Q: What does GW (G0W0 from r2SCAN) give for RbNaAu₄P₂ (I-4)?
A: The calculated band-gap energy is 0.7 eV.

Task: estimate the MN12-SX result for LiNbO2 (P63/mmc) (+1% uniaxial strain along [11-20]).
Answer: calculated band-gap energy 2.4 eV